When Mo diffusion along the coincidence interface of Ru(0001) with N-terminated TiN(111) (matched at 16:13 surface cells, rotated by 13.9°, TiN strained by 0.3% and 0.3%) is calculated with r2SCAN (remark: this method missed its lab check; an idealized interface), the ΔE_sub of Mo relative to the most stable Mo state there is 0.00 eV and the energy of the Mo–vacancy complex on Ru sites above the most stable Mo configuration there is 0.81 eV.